Calculated properties

Compound	Functional	Remark	Result
amorphous lanthanum tantalum zirconium oxide (Ta/(La+Ta+Zr) = 0.14, Zr/(La+Ta+Zr) = 0.08)	r²SCAN+rVV10	a learned potential made the glass	density 6.463 g/cm³; Young's modulus 86.4 GPa; mean coordination of the cations 6.53; mean bond length 2.387 Å; formation energy -3.63 eV/atom
Fe–Co–P glass (85 at.% Fe, 5 at.% Co and 10 at.% P)	r2SCAN	a learned potential made the glass	density 7.422 g/cm³; mean coordination 12.5; mean bond length 2.577 Å; formation energy -0.00783 eV/atom